* gaseous LuF3⁻, doublet, anion of: lutetium trifluoride: ωB97X-D3(BJ) Lu–F distance (center to ligand) 2.009 Å, angle F-Lu-F 109 °